Calculated properties

PBEsol predicts that ZnAlAsS [R3m] (+1% biaxial strain in the (10-10) plane) has a V/N of 21.3 Å3/atom.
LAK predicts that the titanium zinc indium nitride Ti₄ZnInN₂ [No. 187] (-2% uniaxial strain along [1-100]) has an electronic DOS in a window of about ±0.2 eV centered on the Fermi energy of 0.449 states/eV per atom.